Simulation summary

We ran HSE on GeS<sub>2</sub> (Fdd2) (applied [001]–[010] shear of +1.5%) and found that its calculated band gap is 3.66 eV. In the lab, unstrained GeS2 (amorphous) shows an optical gap of 3.15 eV. We ran r²SCAN on ZrPtGe (P-62m) and found that its calculated band gap is 0.00 eV. When CsK<sub>2</sub>BiF<sub>6</sub> (R3) (external pressure of 3 GPa) is calculated with r2SCAN+D3(BJ), the calculated band gap is 5.32 eV. We ran HSE on BaCaTe2 (R3m) and found that its calculated band gap is 2.32 eV. We ran HSE on SrCaMgAs<sub>2</sub> (Cmc2<sub>1</sub>) and found that its calculated band gap is 1.63 eV. We ran HSE on Hf<sub>2</sub>InC MAX phase and found that its calculated band gap is 0.00 eV. When it is measured, the band gap is 0 eV (211 MAX phase, a metal, no gap). We ran HSE on SnGe<sub>4</sub> (R3m) (uniaxial strain ∥ [0001]: +1.6%) and found that its calculated band gap is 0.00 eV. We ran HSE on RbCuO<sub>2</sub> (Cmcm) (constrained to the CsCuO<sub>2</sub> lattice) and found that its calculated band gap is 2.95 eV. We ran DD-r2SCANH on MgLi<sub>2</sub>SiSe<sub>4</sub> (Pmn2<sub>1</sub>) and found that its calculated band gap is 4.34 eV. When Ca<sub>3</sub>AtI<sub>5</sub> (R3) is calculated with HSE06+D3, the calculated band gap is 4.64 eV. When LaSr<sub>2</sub>Ca<sub>3</sub> (P4/mmm) is calculated with GGA-PBEsol, the calculated band gap is 0.00 eV. We ran HSE on Hf<sub>2</sub>ZrRu<sub>3</sub>Fe<sub>3</sub>Si<sub>3</sub> (Imm2) and found that its calculated band gap is 1.59 eV.